Task: estimate the HSE06 hybrid DFT result for KNa2Sb (space group Fm-3m).
Answer: calculated band gap 1.5 eV
Measurements on KNa2Sb (Fm-3m) find a band gap of 1.0 eV (cubic, p-type photocathode).

Q: What does DFT (PBEsol) give for a (110) slab of Fe2Ge (~11 Å thick, outermost Fe replaced by Mn)?
A: The mean nearest-neighbour distance is 2.437 Å, the z_max − z_min of the atomic positions is 9.128 Å and the shortest interatomic distance between a substituted site and the remainder of the film is 2.394 Å.

Q: What does DFT-LDA give for the (100) surface of CaPtSiGe2 (space group I4mm) (4.4 Å film) (remark: doubtful)?
A: The E_vac − E_F is 4.4 eV.

Task: estimate the HSE06 hybrid DFT result for the (100) surface of Co2Ge (space group Pnma) (7.4 Å film) (remark: doubtful: it includes the strain energy of another functional's geometry).
Answer: surface energy per unit area 0.9 J m-2

Task: estimate the r2SCAN meta-GGA result for Hf replacing Sr in BaSr2Pd (space group Cmcm) (1 out of 12).
Answer: ΔE_sub 1.5 eV

Q: What does DFT (PBEsol) give for Mo replacing Ti in Ti2Ru (space group I4/mmm) (1 out of 18)?
A: The density of states N(E) averaged over approximately E_F ± 0.4 eV is 0.865 states/eV per atom.

Q: What does BEEF-vdW give for CaMnF6 (space group Fm-3m)?
A: The maximum local spin moment is 2.720 Bohr magnetons.

Task: estimate the DFT (PBEsol) result for a (11-20)-oriented BaInTeO6 surface (space group P312) (5.5 Å slab).
Answer: density of states N(E) averaged over approximately E_F ± 0.2 eV 1.276 states/eV per atom